DFT results

Pnma Sr2Si(100) on P42/mnm MgTa2O6(101) | r²SCAN+rVV10 with HSE06 band edges | VBO (Sr₂Si − MgTa₂O₆): 4.00 eV | CBO (Sr₂Si − MgTa₂O₆): 0.347 eV
tetragonal AlGaAs₂(112) [zincblende (110)]/cubic Ge(110) interface, lattice match 2 | r²SCAN+rVV10 with HSE06 band edges | VBO (AlGaAs₂ − Ge): -0.926 eV | CBO (AlGaAs₂ − Ge): 0.153 eV
Fm-3m CaF2(110) on R-3c AlF3(10-14) | r²SCAN+rVV10 | interfacial work of separation: 1.35 J m-2 | shortest interfacial contact distance: 1.77 Å | interfacial dipole shift: -4.12 eV
monoclinic CuAl(001)/orthorhombic SiSe₂(010) stack | r²SCAN+rVV10 | shortest interfacial contact distance: 2.43 Å | interfacial dipole shift: 0.404 eV
Pbcn AlTaO4(010) on P63mc BeO(11-20) | r²SCAN+rVV10 | interfacial work of separation: 2.16 J m-2 | shortest interfacial contact distance: 1.66 Å | interfacial dipole shift: -0.535 eV
Zr3Al on amorphous SiO2 | r²SCAN (remark: a learned potential made the glass) | effective metal work function: 3.67 eV | work function of the separated electrode: 3.44 eV | unrelaxed W_sep: 2.57 J m-2
TiSi2-type RuAl₂(001)/trigonal HfS₂(0001) stack | r²SCAN+rVV10 | interfacial work of separation: 0.774 J m-2 | shortest interfacial contact distance: 2.45 Å | interfacial dipole shift: -0.785 eV
cubic Ca₃SnO(110)/tetragonal Ca₄Sb₂O(001) stack, lattice match 2 | r²SCAN+rVV10 | interfacial work of separation: 0.690 J m-2 | shortest interfacial contact distance: 3.08 Å | interfacial dipole shift: -0.750 eV
P-4m2 AlInP2(100) [zincblende (110)] on P-4m2 AlGaAs2(100) [zincblende (110)] | r²SCAN+rVV10 | interfacial work of separation: 2.14 J m-2 | shortest interfacial contact distance: 2.36 Å | interfacial dipole shift: 0.0821 eV
cubic AlP(100)/rock-salt TmN(100) stack | r²SCAN+rVV10 | interfacial work of separation: 1.63 J m-2 | shortest interfacial contact distance: 1.89 Å | interfacial dipole shift: 1.86 eV
cubic AlSb(100)/tetragonal AuI(001) stack | r²SCAN+rVV10 | interfacial work of separation: 0.280 J m-2 | shortest interfacial contact distance: 3.74 Å | interfacial dipole shift: 0.675 eV
1L-MgAl₂Se₄/1L-ZrSe₃ | r²SCAN+rVV10 | interlayer binding energy per unit area: 13.6 meV/Å^2 | interlayer spacing: 3.54 Å | dipole-induced potential step at the interface: -0.0232 eV
Cu(001) coating on BaSO₄(001) | r²SCAN+rVV10 (remark: this method failed a lab check: a work of adhesion's change between two substrates) | interfacial work of separation: 0.490 J m-2 | min(W_sep, 2γ_metal): 0.486 J m-2 | contact angle (CA): 139 degrees
fcc Pd(111)/hexagonal SrAg₅(0001) stack | r²SCAN+rVV10 | interfacial work of separation: 2.97 J m-2 | shortest interfacial contact distance: 2.59 Å | junction contact potential: 1.68 eV
ML HfSe₂ supported on Hf(101̄0) | r²SCAN+rVV10 | unrelaxed work of adhesion: 1.87 J m-2 | interfacial spacing: 1.96 Å | work function Φ of the contact: 3.99 eV | vacuum level (VL) shift due to the added sheet: 0.799 eV
trigonal CaMg₂Bi₂(101̄1)/chalcopyrite AgInTe₂(001) interface | r²SCAN+rVV10 with HSE06 band edges | VBO (CaMg₂Bi₂ − AgInTe₂): 0.768 eV | CBO (CaMg₂Bi₂ − AgInTe₂): 0.541 eV